DFT results

PBEsol ΔSCF on r2SCAN+rVV10 geometries gives a surface Si atom (bonded to 3 N, and to O of the adsorbate; 0.3 Å below the adsorbate-free surface's top heavy atom; Si-N 1.70 to 1.77 Å, Si-adsorbate O 1.69 Å) beside intact adsorbed CoCp(CO)2 on bare β-Si3N4(0001) (coverage 0.67 per nm²) (remark: its lab check passed, but had no case like this; the surface is metastable, as it has a lower form) a core-level Si 2p3/2 binding energy (from the vacuum level of the adsorbate-free surface, calibrated to one measured line) of 107.79 eV and a core-level Si 2p3/2 binding-energy shift (relative to the substrate's own line) of 1.06 eV.
r2SCAN ΔSCF on r2SCAN+rVV10 geometries gives a surface Si atom (bonded to 3 Si, and to O of the adsorbate; 1.9 Å below the adsorbate-free surface's top heavy atom) beside reacted BuPO3H2 (bonded to the surface, from which Cl came loose) on 2×1-reconstructed Si(100) slab with both atoms of every dimer singly Cl-terminated (adsorbate coverage of 0.42 per nm²) (remark: its lab check passed, but had no case like this; other products may be lower) a core-level Si 2p3/2 binding energy (from the vacuum level of the adsorbate-free surface, calibrated to one measured line) of 106.18 eV, a core-level Si 2p3/2 binding-energy shift (relative to the substrate's own line) of 1.25 eV, an initial-state part of the Si 2p3/2 shift (relative to the substrate's own line) of 0.96 eV and a final-state (screening) part of the Si 2p3/2 shift (relative to the substrate's own line) of 0.29 eV.